La2ZnO4 [I4/mmm] | HSE | m_e*: 0.35 m0
Cd2ZrO4 [Pbam] | r2SCAN+D3(BJ)-ATM | m_e*: 0.29 m0
K2SiGeH6 [Pm] | PBEsol+D3 | m_e*: 1.04 m0
InGeSbS [P3m1] | HSE06+D3(BJ) (remark: doubtful: the cell may not be fully relaxed) | m_e*: 0.12 m0
Ag3InGa2O6 [C2/m] | r2SCAN+D4 | m_e*: 0.33 m0
Cd2HgSSe2 [P3m1] | HLE17 | m_e*: 0.10 m0
SbSe2S3F [P1] | rVV10 (remark: doubtful) | m_e*: 1.01 m0
Ga4NAs2Sb [I-42m] | GGA-PBEsol (remark: doubtful: the gap is so narrow that the bands may be inverted) | m_e*: 0.03 m0